Within PBEsol, B2NiRh3 (C2/m) is found to have a lowest q = 0 optical phonon frequency ν_opt (minus sign if imaginary) of 58.89 1/cm.
Within PET-OMat-S (machine-learned potential), B2Ni3Pt2 (C2/m) is found to have a lowest q = 0 optical phonon frequency ν_opt (minus sign if imaginary) of 86.63 1/cm.
AcBi2Li2Rb (P-3m1) was studied in MACE-MPA-0 (machine-learned potential), where its lowest q = 0 optical phonon frequency ν_opt (minus sign if imaginary) equals 33.96 1/cm.
Within SevenNet-l3i5 (machine-learned potential), Ta8Ni (I4/mmm) is found to have a lowest q = 0 optical phonon frequency ν_opt (minus sign if imaginary) of 56.84 1/cm.
Within PBEsol, AuBaScTe3 (Cmcm) is found to have a lowest q = 0 optical phonon frequency ν_opt (minus sign if imaginary) of -30.85 1/cm.
Within SevenNet-0+D3(BJ) (machine-learned potential), In2Ga2S3Se (Cm) is found to have a lowest q = 0 optical phonon frequency ν_opt (minus sign if imaginary) of 32.83 1/cm.
Within PBEsol, Hf3C2N (P-3m1) is found to have a lowest q = 0 optical phonon frequency ν_opt (minus sign if imaginary) of 104.4 1/cm.
Within rVV10, HfZrNbS6 (P312) is found to have a lowest q = 0 optical phonon frequency ν_opt (minus sign if imaginary) of 65.17 1/cm.
Sc3CoAg2 (Cmmm) was studied in PBEsol, where its lowest q = 0 optical phonon frequency ν_opt (minus sign if imaginary) equals 52.64 1/cm.
ordered Ta0.5Nb0.5N (P-6m2) was studied in MACE-MPA-0 (machine-learned potential), where its lowest q = 0 optical phonon frequency ν_opt (minus sign if imaginary) equals 161.8 1/cm.
Within SevenNet-l3i5 (machine-learned potential), Ir2PdSn4 (R-3m) is found to have a lowest q = 0 optical phonon frequency ν_opt (minus sign if imaginary) of 42.60 1/cm.
ordered Mg2Si0.25Sn0.75 (Pm-3m) was studied in PBEsol, where its lowest q = 0 optical phonon frequency ν_opt (minus sign if imaginary) equals 74.82 1/cm.
Co6FeNi5 (Immm) was studied in PBEsol, where its lowest q = 0 optical phonon frequency ν_opt (minus sign if imaginary) equals 145.7 1/cm.
Within PBEsol, Co2MgZr (Fm-3m) is found to have a lowest q = 0 optical phonon frequency ν_opt (minus sign if imaginary) of 193.7 1/cm.
Within PBEsol, Ag2HgS3SeSi (Cm) is found to have a lowest q = 0 optical phonon frequency ν_opt (minus sign if imaginary) of 21.30 1/cm.
Within PET-OMAD-S (machine-learned potential), Ca2PdH4 (I4/mmm) is found to have a lowest q = 0 optical phonon frequency ν_opt (minus sign if imaginary) of 110.2 1/cm.
SrGeN2 (P21/c) was studied in PET-MAD-S 1.6 (machine-learned potential), where its lowest q = 0 optical phonon frequency ν_opt (minus sign if imaginary) equals 80.08 1/cm.
Within PET-OMat-S (machine-learned potential), Au2SiTe4 (I-42m) is found to have a lowest q = 0 optical phonon frequency ν_opt (minus sign if imaginary) of 35.02 1/cm.
Within PBEsol, Al3PdTa2 (P63/mmc) is found to have a lowest q = 0 optical phonon frequency ν_opt (minus sign if imaginary) of 102.8 1/cm.
Within MACE-MPA-0 (machine-learned potential), AgGaInLa (F-43m) is found to have a lowest q = 0 optical phonon frequency ν_opt (minus sign if imaginary) of 92.78 1/cm.
Within PBEsol, Au3AgZn4 (R-3m) is found to have a lowest q = 0 optical phonon frequency ν_opt (minus sign if imaginary) of 44.26 1/cm.
InRh4Sn6 (I-42m) was studied in PBEsol, where its lowest q = 0 optical phonon frequency ν_opt (minus sign if imaginary) equals 30.44 1/cm.
Within PBEsol, Hg3Zn2SeTe4 (Imm2) is found to have a lowest q = 0 optical phonon frequency ν_opt (minus sign if imaginary) of 18.85 1/cm.
MnFeAl (P4/nmm) was studied in PBEsol, where its lowest q = 0 optical phonon frequency ν_opt (minus sign if imaginary) equals 147.0 1/cm.